| compound | system | functional | remark | shortest edge of the pseudocubic cell [Å] | middle edge of the pseudocubic cell [Å] | longest edge of the pseudocubic cell [Å] |
|---|---|---|---|---|---|---|
| m-Hf0.5Zr0.5O2 (space group P21/c) with substitutional La at 6.25% and Sc at 6.25% of cation sites plus charge-compensating vacancies at 3.12% of O sites | stress-free, one quasi-random Hf14Zr14La2Sc2O62 cell | DFT-LDA | not checked against measurements | 5.106 | 5.168 | 5.235 |
| ZrO2:Mg,Mo (3.12 and 3.12 cat%, respectively) in the monoclinic P21/c phase | stress-free, one quasi-random Zr30MgMoO64 cell | hybrid DFT (HSE06) | not checked against measurements | 5.141 | 5.182 | 5.323 |
| ZrO2:Zn,W (3.12 and 3.12 cat%, respectively) in the monoclinic P21/c phase | stress-free, one quasi-random Zr30ZnWO64 cell | DFT (r2SCAN) | not checked against measurements | 5.144 | 5.211 | 5.325 |
| monoclinic (P21/c) ZrO2 with Y on 6.25% of the cation sites, compensating vacancies on 1.56% of the O sites and uncompensated vacancies on 1.56% of the O sites | stress-free, one quasi-random Zr30Y2O62 cell | r2SCAN+rVV10 | not checked against measurements | 5.165 | 5.226 | 5.320 |
| monoclinic (P21/c) ZrO2 with Al on 3.12% of the cation sites and F on 1.56% of the anion sites | stress-free, one quasi-random Zr31AlO63F cell | DFT (PBEsol) | not checked against measurements | 5.125 | 5.186 | 5.311 |
| HfO2, tetragonal, S.G. P42/nmc, 25% of cation sites occupied by Sn | stress-free, one quasi-random Hf24Sn8O64 cell | hybrid DFT (HSE06) | not checked against measurements; the tetragonal cell is distorted, and is tetragonal only on average | 5.062 | 5.079 | 5.313 |
| P42/nmc-phase Hf0.5Zr0.5O2 (tetragonal) | clamped to the polar phase's (011) plane at 0% biaxial strain, in its own lowest orientation, one quasi-random Hf16Zr16O64 cell | DFT (PBEsol) | not checked against measurements | 5.048 | 5.048 | 5.242 |
| Hf0.5Zr0.5O2 in the tetragonal P42/nmc phase with 6.25% calcium and 6.25% tungsten substitution on the cation sublattice | stress-free, one quasi-random Hf14Zr14Ca2W2O64 cell | DFT-LDA | not checked against measurements; the tetragonal cell is distorted, and is tetragonal only on average | 5.035 | 5.060 | 5.118 |
| tetragonal (P42/nmc) phase of Hf0.5Zr0.5O2 doped with Lu on 6.25% of cation sites, with 1.56% of the O sites vacant for charge compensation | clamped to the polar phase's (001) plane at 0% biaxial strain, in its own lowest orientation, one quasi-random Hf15Zr15Lu2O63 cell | DFT-LDA | not checked against measurements | 5.007 | 5.020 | 5.201 |
| antipolar orthorhombic (Pbca) Hf0.5Zr0.5O2 with Bi on 18.8% of the cation sites and compensating vacancies on 4.69% of the O sites | stress-free, one quasi-random Hf13Zr13Bi6O61 cell | DFT-LDA | not checked against measurements | 5.017 | 5.106 | 5.272 |
| strontium-doped HfO2 in the polar Pca2_1 phase, Sr on 3.12% of cation sites with compensating V_O on 1.56% of O sites | clamped to the polar phase's (111) plane at -1% biaxial strain, in its own lowest orientation, one quasi-random Hf31SrO63 cell | DFT (r2SCAN) | not checked against measurements | 5.017 | 5.066 | 5.235 |
| non-polar orthorhombic HfO2 (space group Pbcn) doped with 3.12 cat.% Ti | stress-free, one quasi-random Hf31TiO64 cell | r2SCAN+rVV10 | not checked against measurements | 4.891 | 5.193 | 5.706 |
| tetragonal (P42/nmc) phase of HfO2 doped with Er on 6.25% of cation sites, with 1.56% of the O sites vacant for charge compensation | clamped to the polar phase's (001) plane at -2% biaxial strain, in its own lowest orientation, one quasi-random Hf30Er2O63 cell | DFT (PBEsol) | not checked against measurements | 4.931 | 5.109 | 5.135 |
| calcium-doped HfO2, monoclinic P21/c polymorph, 3.12% cation-site substitution, 1.56% of O sites vacant as compensation | clamped to the polar phase's (111) plane at -1% biaxial strain, in its own lowest orientation, one quasi-random Hf31CaO63 cell | DFT (PBEsol) | not checked against measurements; the monoclinic phase is strongly distorted | 5.042 | 5.152 | 5.367 |
| barium-doped ZrO2, monoclinic P21/c polymorph, 3.12% cation-site substitution, 1.56% of O sites vacant as compensation | clamped to the polar phase's (111) plane at +2% biaxial strain, in its own lowest orientation, one quasi-random Zr31BaO63 cell | r2SCAN+rVV10 | not checked against measurements | 4.987 | 5.157 | 5.351 |
| tetragonal (P42/nmc) phase of HfO2 doped with Al on 12.5% of cation sites, with 3.12% of the O sites vacant for charge compensation | clamped to the polar phase's (001) plane at 0% biaxial strain, in its own lowest orientation, one quasi-random Hf28Al4O62 cell | DFT-LDA | not checked against measurements; the tetragonal cell is distorted, and is tetragonal only on average | 4.937 | 4.982 | 5.182 |
| m-Hf0.5Zr0.5O2 (space group P21/c) with substitutional Y at 12.5% and Ge at 6.25% of cation sites plus charge-compensating vacancies at 3.12% of O sites | stress-free, one quasi-random Hf13Zr13Y4Ge2O62 cell | DFT-LDA | not checked against measurements | 5.116 | 5.157 | 5.222 |
| monoclinic (P21/c) ZrO2 with Ga on 6.25% of the cation sites and Nb on 6.25% of the cation sites | stress-free, one quasi-random Zr28Ga2Nb2O64 cell | DFT (PBEsol) | not checked against measurements | 5.105 | 5.166 | 5.302 |
| tetragonal (P42/nmc) phase of ZrO2 doped with La on 12.5% of cation sites, with 3.12% of the O sites vacant for charge compensation | clamped to the polar phase's (111) plane at +2% biaxial strain, in its own lowest orientation, one quasi-random Zr28La4O62 cell | r2SCAN+rVV10 | not checked against measurements; the tetragonal cell is distorted, and is tetragonal only on average | 5.202 | 5.204 | 5.274 |
| tetragonal (P42/nmc) ZrO2 with Ti on 6.25% of the cation sites | clamped to the polar phase's (001) plane at -2% biaxial strain, in its own lowest orientation, one quasi-random Zr30Ti2O64 cell | DFT-LDA | not checked against measurements | 4.895 | 5.097 | 5.143 |
| Hf0.5Zr0.5O2:Ce (6.25 cat%) in the monoclinic P21/c phase | clamped to the polar phase's (111) plane at +3% biaxial strain, in its own lowest orientation, one quasi-random Hf15Zr15Ce2O64 cell | DFT (PBEsol) | not checked against measurements | 4.998 | 5.156 | 5.361 |
| antipolar orthorhombic (Pbca) ZrO2 with Ca on 6.25% of the cation sites and compensating vacancies on 3.12% of the O sites | stress-free, one quasi-random Zr30Ca2O62 cell | DFT-LDA | not checked against measurements | 4.987 | 5.070 | 5.223 |
| m-Hf0.5Zr0.5O2 (space group P21/c) with substitutional Al at 6.25% and Ce at 3.12% of cation sites plus charge-compensating vacancies at 1.56% of O sites | stress-free, one quasi-random Zr15Hf14Al2CeO63 cell | hybrid DFT (HSE06) | not checked against measurements | 5.137 | 5.165 | 5.299 |
| Ge-doped monoclinic ZrO2 (P21/c, 12.5% of cation sites) with the dopants successively filling adjacent cation planes perpendicular to the a axis of the polar phase | stress-free, Zr28Ge4O64 cell | DFT (PBEsol) | not checked against measurements | 5.109 | 5.114 | 5.317 |
| antipolar o-Hf0.5Zr0.5O2 (Pbca) with 12.5% of cation sites occupied by In and 12.5% by Nb | stress-free, one quasi-random Hf12Zr12In4Nb4O64 cell | r2SCAN+rVV10 | not checked against measurements | 5.000 | 5.063 | 5.228 |
| Lu:Hf0.5Zr0.5O2 in the antipolar Pbca phase, 6.25 cation% Lu, with compensating V_O on 1.56% of O sites | stress-free, one quasi-random Hf15Zr15Lu2O63 cell | DFT (r2SCAN) | not checked against measurements | 5.038 | 5.103 | 5.256 |
| monoclinic (P21/c) HfO2 with Ba on 3.12% of the cation sites and compensating vacancies on 1.56% of the O sites | clamped to the polar phase's (001) plane at -1% biaxial strain, in its own lowest orientation, one quasi-random Hf31BaO63 cell | DFT-LDA | not checked against measurements | 4.929 | 5.150 | 5.255 |
| HfO2 in the tetragonal P42/nmc phase with 3.12% silicon and 3.12% tin substitution on the cation sublattice | stress-free, one quasi-random Hf30SiSnO64 cell | hybrid DFT (HSE06) | not checked against measurements; the tetragonal cell is distorted, and is tetragonal only on average | 5.056 | 5.071 | 5.208 |
| lanthanum-doped HfO2, monoclinic P21/c polymorph, 12.5% cation-site substitution, 3.12% of O sites vacant as compensation | stress-free, one quasi-random Hf28La4O62 cell | hybrid DFT (HSE06) | not checked against measurements | 5.207 | 5.232 | 5.361 |
| HfO2 + 6.25 at.% Si (cation basis), orthorhombic Pbca, antipolar | clamped to the polar phase's (111) plane at 0% biaxial strain, in its own lowest orientation, one quasi-random Hf30Si2O64 cell | DFT (PBEsol) | not checked against measurements | 4.987 | 5.031 | 5.201 |
| HfO2, tetragonal, S.G. P42/nmc, 12.5% of cation sites occupied by Ti | clamped to the polar phase's (111) plane at -2% biaxial strain, in its own lowest orientation, one quasi-random Hf28Ti4O64 cell | DFT (PBEsol) | not checked against measurements; the tetragonal cell is distorted, and is tetragonal only on average | 5.017 | 5.025 | 5.207 |
| Hf0.5Zr0.5O2 in the tetragonal P42/nmc phase with 6.25% gallium and 6.25% tantalum substitution on the cation sublattice | stress-free, one quasi-random Hf14Zr14Ga2Ta2O64 cell | DFT-LDA | not checked against measurements | 5.004 | 5.007 | 5.135 |